Compound	Space group	Case	Theory	Remark	Result
cubic TiN	Fm-3m, No. 225	Co-for-N substitution, rich limits from the elemental reference phases or the onset of spontaneous vacancy formation, neglecting secondary compound phases	optB86b-vdW on r2SCAN geometries	not checked against measurements	dissolution energy of Co from bulk Co (Ti-rich) 2.77 eV; dissolution energy of Co from bulk Co (N-rich) 5.28 eV
CuAl2	I4/mcm	B trapped at a vacancy of Cu, B next to 2 Cu and 8 Al, including the vacancy's formation, B taken from B2H6 with release of H2, removed Cu referred to the pure element	PBEsol on rescaled r2SCAN geometries	not checked against measurements	solution energy E_sol excluding zero-point energy 1.64 eV; solution energy including r2SCAN zero-point energy 1.26 eV
tetragonal Nb4N3	I4/mmm, No. 139	Ru interstitial	PBEsol on r2SCAN geometries	not checked against measurements	heat of solution of Ru from bulk ruthenium 5.28 eV
excess Cu atom in non-crystalline Al3O3N	-	q = -1 e, Fermi level in mid-gap, arithmetic mean over the global-minimum sites of the cells	HSE06 on r2SCAN geometries	not checked against measurements; a learned potential made the glass	solution energy relative to an isolated Cu atom 0.61 eV
low-k organosilicate glass (SiCOH) with a 2:3 CH3:Si ratio (Si27C18O45H54 supercell)	-	one triplet O2 molecule, at the minimum-energy site of one simulation cell, centre 2.36 Å from the closest atom of the guest-free glass, closest contact O···H = 2.52 Å	PBE0-D3(BJ) on r2SCAN+rVV10 geometries	not checked against measurements; the glass is a bond-switching model; the search can miss sites where the gas takes an electron or reacts	solution energy (relative to the free gas, negative if bound) -0.12 eV
Al3Sc	Pm-3m	Ta on Al's site	r2SCAN	not checked against measurements	solution energy of Ta relative to bulk Ta and bulk Al 1.23 eV
Ir	Fm-3m	Fe on Ir's site	PBEsol on r2SCAN geometries	not checked against measurements	heat of solution of Fe from bulk iron -0.35 eV
SiO2 glass with six Si atoms per OH group (represented by Si36O75H6)	-	one He atom, at one cell's lowest site, centred 3.2 Å from the nearest atom of the undisturbed glass, closest contacts He to O 3.20 Å and He to O 3.21 Å	PBE0-D3(BJ) on r2SCAN+rVV10 geometries	not checked against measurements; the glass is a bond-switching model	solution energy (relative to the free gas, negative if bound) -0.06 eV
interstitial Cu atom in hydrogenated amorphous carbon (a-C:H) containing 36 at.% H	-	q = -1 e, Fermi level in mid-gap, arithmetic mean over the global-minimum sites of the cells	HSE06 on r2SCAN geometries	not checked against measurements; the glass is a bond-switching model; the glass settled further in some cells	solution energy relative to an isolated Cu atom -0.26 eV
germanium interstitial in hydrogenated SiCN glass, 39 at.% hydrogen	-	q = +1 e, Fermi level in mid-gap, arithmetic mean over the global-minimum sites of the cells	r2SCAN+rVV10 on r2SCAN geometries	not checked against measurements; the glass is a bond-switching model	heat of solution relative to bulk Ge 2.46 eV; solution energy relative to an isolated Ge atom -1.60 eV
cubic RuAl	Pm-3m, No. 221	P interstitial, lowest-energy site, P coordinated by 2 Al and 4 Ru, P from PH3 with H2 as by-product	PBEsol on rescaled r2SCAN geometries	not checked against measurements	solution energy E_sol excluding zero-point energy 2.70 eV; solution energy including r2SCAN zero-point energy 2.55 eV
a-SiC:H with 42 at.% H (modeled as Si40C44H60)	-	one H2O molecule, site of lowest insertion energy in one supercell, nearest atom of the unperturbed glass 2.12 Å from its center, tightest contact H–H 1.82 Å	r2SCAN on r2SCAN+rVV10 geometries	not checked against measurements; the glass is a bond-switching model	solution energy (relative to the free gas, negative if bound) -0.07 eV
cubic TiC	Fm-3m, No. 225	Cu-for-Ti substitution, rich limits from the elemental reference phases or the onset of spontaneous vacancy formation, neglecting secondary compound phases	optB86b-vdW on r2SCAN geometries	not checked against measurements	dissolution energy of Cu from bulk Cu (Ti-rich) 5.31 eV; dissolution energy of Cu from bulk Cu (C-rich) 4.45 eV
amorphous hydrogenated carbon (a-C:H) containing 36 at.% hydrogen (C96H54 model)	-	one H2O molecule, site of lowest insertion energy in one supercell, nearest atom of the unperturbed glass 2.55 Å from its center, tightest contact H–H 2.18 Å	rev-vdW-DF2 on r2SCAN+rVV10 geometries	not checked against measurements; the glass is a bond-switching model; for the intact gas, which may also react with the glass	solution energy (relative to the free gas, negative if bound) -0.51 eV
cubic NiAl	Pm-3m, No. 221	Co-for-Ni substitution, rich limits from the elemental reference phases or the onset of spontaneous vacancy formation, neglecting secondary compound phases	RPBE on r2SCAN geometries	not checked against measurements	dissolution energy of Co from bulk Co (Ni-rich) 0.25 eV; dissolution energy of Co from bulk Co (Al-rich) -0.79 eV
tetragonal WSi2	I4/mmm, No. 139	Sn-for-Si substitution, rich limits from the elemental reference phases or the onset of spontaneous vacancy formation, neglecting secondary compound phases	r2SCAN	not checked against measurements; may not be converged with the cell's size	dissolution energy of Sn from bulk Sn (W-rich) 1.82 eV; dissolution energy of Sn from bulk Sn (Si-rich) 2.29 eV
borosilicate glass with 4 B per 15 Si and one extra Al atom	-	total cell charge 0, mean over cells of the lowest-energy site	r2SCAN	not checked against measurements; the glass is a bond-switching model	heat of solution relative to bulk Al 2.04 eV; solution energy relative to an isolated Al atom -1.55 eV
an extra Ru atom in amorphous HfAl2O5	-	charge 0, mean over cells' lowest sites	r2SCAN	not checked against measurements; a learned potential made the glass; the glass settled further in some cells	heat of solution relative to bulk Ru 3.47 eV; solution energy relative to an isolated Ru atom -2.80 eV
amorphous Ta2O5 network	-	one Ar atom, at the minimum-energy site of one simulation cell, centre 2.51 Å from the closest atom of the guest-free glass, closest contact Ar···O = 2.74 Å	r2SCAN on r2SCAN+rVV10 geometries	not checked against measurements; a learned potential made the glass	solution energy (relative to the free gas, negative if bound) 0.54 eV
isolated Cu atom dissolved interstitially in an amorphous Si-rich SiN:H dielectric (H atomic fraction 13%)	-	total cell charge 0, mean over cells of the lowest-energy site	r2SCAN	not checked against measurements; the glass is a bond-switching model; the guest binds to a flaw of the glass in some cells	heat of solution relative to bulk Cu 1.80 eV; solution energy relative to an isolated Cu atom -2.10 eV
an extra Tl atom in organosilicate glass (SiCOH) with CH2 as a quarter of its bridges	-	charge +1, Fermi level at mid-gap, mean over cells' lowest sites	HSE06 on r2SCAN geometries	not checked against measurements; the glass is a bond-switching model	solution energy relative to an isolated Tl atom -1.40 eV
HfN	Fm-3m	Ag on Hf's site, rich limits set by the pure elements or spontaneous vacancies, ignoring other compounds	PBEsol on r2SCAN geometries	not checked against measurements	dissolution energy of Ag from bulk Ag (Hf-rich) 4.48 eV; dissolution energy of Ag from bulk Ag (N-rich) 2.58 eV
ZrN	Fm-3m	C trapped at a vacancy of N, C next to 6 Zr, including the vacancy's formation, C taken from CH4 with release of H2, removed N referred to the pure element	r2SCAN+rVV10 on rescaled r2SCAN geometries	not checked against measurements	solution energy E_sol excluding zero-point energy 2.77 eV; solution energy including r2SCAN zero-point energy 2.21 eV
excess Al atom in non-crystalline In2O3	-	q = +3 e, Fermi level in mid-gap, arithmetic mean over the global-minimum sites of the cells	r2SCAN+rVV10 on r2SCAN geometries	not checked against measurements; a learned potential made the glass	heat of solution relative to bulk Al -7.56 eV; solution energy relative to an isolated Al atom -11.29 eV